Simulation summary

trigonal copper manganese oxide (CuMn2O6) in P-31m by r2SCAN+U → formation energy -1.25 eV/atom
monoclinic BaHo4Si5O17 in P21/m by r²SCAN → formation energy -3.49 eV/atom
monoclinic BaY2Si2S8 in Cc by r²SCAN → formation energy -1.71 eV/atom
monoclinic Ag2AsS2 in C2/m by r²SCAN → formation energy -0.10 eV/atom
rhombohedral Y8SiAs4S3 in R-3m by r²SCAN → formation energy -1.91 eV/atom
rhombohedral manganese cobalt silicide (Mn3Co3Si2) in R3m by r²SCAN → formation energy -0.41 eV/atom
orthorhombic intermetallic SrCu2GaAl in Imm2 by r²SCAN → formation energy -0.24 eV/atom
TbHP4O12 in P21/c by r²SCAN → formation energy -2.51 eV/atom